Calculated properties

orthorhombic AlAsIn₂P₂ (010) [#44], 12.4 Å thick film
functional: r2SCAN meta-GGA
E_vac − E_CBM: 3.85 eV

vacancy-ordered double perovskite Cs2SnBr6 [Fm-3m], (111) surface, 12.5 Å film
functional: vdW-DF-cx
E_vac − E_CBM: 4.53 eV

tetragonal F₄Pb [#139], atomically thin sheet, 2-layer stack
functional: DFT-LDA
E_vac − E_CBM: 8.39 eV

Bi₃SSb₃Se₈, atomically thin sheet
functional: HSE06 hybrid DFT
E_vac − E_CBM: 4.88 eV

Bi2Sb2SeTe5, neutral Te vacancy (next to 2 Bi and 1 Sb) in a sheet, 20-atom cell
functional: r2SCAN+rVV10
remark: doubtful
E_vac − E_CBM: 4.41 eV

GaSb, (110) film, about 9 Å thick, with P for the outermost Sb
functional: DFT (PBE)
E_vac − E_CBM: 4.55 eV

beta-OPb [#57], atomically thin sheet, 1L
functional: PBE+D3(BJ)
E_vac − E_CBM: 2.03 eV

orthorhombic Ge₂Sn (010) [#44], d_slab = 6.4 Å, hydrogen termination
functional: PBE+D3
E_vac − E_CBM: 3.62 eV

tetragonal HfO₄Si (110) [#141], 9.3 Å thick film
functional: r2SCAN+D3(BJ)-ATM
E_vac − E_CBM: 3.14 eV

monoclinic In₂O₇Si₂ (110) [#12], 10.5 Å thick film
functional: HSE06@PBE
E_vac − E_CBM: 4.73 eV

rock-salt AgCl [Fm-3m], (110) surface, 15.4 Å film
functional: HSE06@PBE
E_vac − E_CBM: 4.23 eV
expt.: AgCl (Fm-3m): electron affinity 3 eV

ordered Mg₀.₅Cd₀.₅S, thin film exposing the (11-20) face, approximately 8 Å thick, {110} in cubic notation
functional: DFT (PBEsol)
E_vac − E_CBM: 3.91 eV

wurtzite ClCu (11-20) [#186], 3.7 Å thick film
functional: DFT (PBEsol)
E_vac − E_CBM: 3.22 eV

Ga2AlAsSb2 [Imm2], (010) surface, 8.5 Å film
functional: LAK
E_vac − E_CBM: 3.86 eV

rhombohedral BiS₂Tl (11-20) [#166], 4.2 Å thick film
functional: DFT (PBE)
E_vac − E_CBM: 3.01 eV

BaS [P63/mmc], (11-20) surface, 10.9 Å film
functional: DFT (PBE)
E_vac − E_CBM: 2.20 eV
expt.: BaS (cubic, Fm-3m): electron affinity 0.84 eV (800 K)

orthorhombic Al₂As₃Ga (010) [#44], 6.1 Å thick film
functional: DFT-LDA
E_vac − E_CBM: 5.03 eV

HfS₂Se₄Te₂Zr₃, atomically thin sheet
functional: r2SCAN meta-GGA
E_vac − E_CBM: 4.97 eV

Al5GaN6 [P31m], (10-10) surface, 4.7 Å film
functional: PBE+D3
E_vac − E_CBM: 3.47 eV

In2SeS [R3m], sheet, 2 layers
functional: rVV10
remark: doubtful
E_vac − E_CBM: 5.07 eV

tetragonal AlAs₃In₂ (100) [#119], 8.4 Å thick film
functional: DFT (PBEsol)
E_vac − E_CBM: 4.04 eV

orthorhombic ordered In₀.₅Ga₀.₅As (100) [#31], 6.2 Å thick film
functional: DFT (PBEsol)
E_vac − E_CBM: 4.58 eV

monoclinic ordered SnS₀.₅Se₁.₅ [#6], atomically thin sheet, 1L
functional: HSE06@PBE
remark: doubtful
E_vac − E_CBM: 5.02 eV

monoclinic Al₂In₂OS₅ (100) [#5], 4.5 Å thick film
functional: r2SCAN meta-GGA
E_vac − E_CBM: 4.92 eV

trigonal IPTi [#156], atomically thin sheet, 1L
functional: PBE+D3(BJ)
remark: doubtful
E_vac − E_CBM: 3.79 eV

cubic Ag2O [Pn-3m], (111) surface, 8.2 Å film
functional: DFT-LDA
E_vac − E_CBM: 4.91 eV

rhombohedral BiSbSe₃ [#160], atomically thin sheet, 3-layer stack
functional: PBE+D3(BJ)
remark: doubtful
E_vac − E_CBM: 5.08 eV

In3Ga2AsSb4 [R3m], (11-20) surface, 4.5 Å film
functional: revPBE+D3(BJ)
E_vac − E_CBM: 3.46 eV

trigonal MgN₂Sn (11-20) [#156], 5.1 Å thick film
functional: LAK
E_vac − E_CBM: 4.76 eV

beta-N₄Si₃ (0001) [#176], 7.3 Å thick film
functional: DFT (PBE)
E_vac − E_CBM: 3.82 eV
expt.: N4Si3 (amorphous): electron affinity 2.1 eV

tetragonal FNSrZn (100) [#129], 3.7 Å thick film
functional: DFT (PBEsol)
E_vac − E_CBM: 2.14 eV

marcasite-type OsP₂ (010), 11.8 Å thick film
functional: DFT (PBEsol)
E_vac − E_CBM: 4.91 eV